Calculated properties

## NH2/NH3-terminated AlN(0001), with NH2 on 3/4 and NH3 on 1/4 of the topmost Al atoms, bis(acetylacetonato)dicarbonylruthenium adsorbed, 1.00 nm² cell
rev-vdW-DF2//r2SCAN+rVV10 results
remark: not checked against measurements; crowded by its periodic images; the polar slab has an unscreened field
molecular adsorption energy (negative if bound): -0.64 eV